At the DFT (PBE) level, HfSiO4 (F-43m) (on the lattice of GeSiO4) shows a mean distance from the Hf site to its 4 nearest neighbours of 1.817 Å.